Calculated properties

[r2SCAN] 2H-WSe₂ (#194), vacant selenium site paired with substitutional chlorine on the selenium site, polytype 2H, measured unit-cell dimensions, charge q = -1 (remark: such values missed their lab check, which had only other elements): mean Se 3d BE shift vs. defect-free bulk in the initial-state approximation (2 atoms 3.7 Å from the defect centre, higher-valued of 2 groups at this distance) = -0.27 eV, initial-state W 4f core-level binding energy shift relative to the pristine crystal for an atom 3.8 Å from the defect center = -0.41 eV